Calculated properties

PBE+U run on InCu3O2 (R-3m, #166), (0001) facet, slab thickness = 9.7 Å (remark: doubtful: it includes the strain energy of another functional's geometry) finished: surface energy per unit area = 0.23 J m⁻²
SevenNet-0 (machine-learned potential) run on AuAg (R-3m, #166), (10-10) facet, slab thickness = 4.2 Å finished: surface energy per unit area = 0.82 J m⁻²
LDA run on In2AlAs2Sb (Imm2, #44), (010) facet, slab thickness = 6.5 Å (remark: doubtful: it includes the strain energy of another functional's geometry) finished: surface energy per unit area = 0.71 J m⁻²
LDA run on TiMoCo (Ima2), (010) surface, 11.7 Å film (remark: doubtful: it includes the strain energy of another functional's geometry) finished: surface energy per unit area = 3.21 J m⁻²
r²SCAN run on Rb2SbCl6 (Fm-3m, #225), (111) facet, slab thickness = 5.8 Å finished: surface energy per unit area = 0.08 J m⁻²
LDA run on NiAs-type SnCu (P63/mmc), (10-10) surface, 10.7 Å film finished: surface energy per unit area = 1.24 J m⁻²
PET-MAD-S 1.6 (machine-learned potential) run on CaZnO2 (R-3m, #166), (11-20) facet, slab thickness = 6.4 Å finished: surface energy per unit area = 1.37 J m⁻²
CHGNet 0.3.0 (machine-learned potential) run on NbCrN (P4/nmm, #129), (100) facet, slab thickness = 4.5 Å finished: surface energy per unit area = 1.73 J m⁻²
r2SCAN+rVV10 run on tungsten digermanide (I4/mmm, #139), (100) facet, slab thickness = 8.3 Å (remark: doubtful: it includes the strain energy of another functional's geometry) finished: surface energy per unit area = 2.33 J m⁻²
PET-OMAD-S (machine-learned potential) run on VMoN2 (P-6m2, #187), (11-20) facet, slab thickness = 4.2 Å finished: surface energy per unit area = 2.68 J m⁻²
LDA run on titanium monosilicide (Cmmm, #65), (100) facet, slab thickness = 5.4 Å (remark: doubtful: it includes the strain energy of another functional's geometry) finished: surface energy per unit area = 2.03 J m⁻²
GGA-PBE run on Hf3ZrCN3 (R3m, #160), (11-20) facet, slab thickness = 8.1 Å finished: surface energy per unit area = 2.88 J m⁻²
BLYP run on niobium mononitride (I4_1md, #109), (110) facet, slab thickness = 4.1 Å (remark: doubtful: it includes the strain energy of another functional's geometry) finished: surface energy per unit area = 2.12 J m⁻²
PET-OMat-S (machine-learned potential) run on ordered In0.5Al0.5P0.5As0.5 (R3m, #160), (11-20) facet, slab thickness = 4.1 Å finished: surface energy per unit area = 0.52 J m⁻²
GGA-PBE run on Sr2ZrTiO6 (I4/m), (100) surface, 5.6 Å film (remark: doubtful: it includes the strain energy of another functional's geometry) finished: surface energy per unit area = 0.88 J m⁻²
PET-MAD-S 1.6 (machine-learned potential) run on Nb2MoN3 (Cmcm, #63), (100) facet, slab thickness = 13.1 Å finished: surface energy per unit area = 2.31 J m⁻²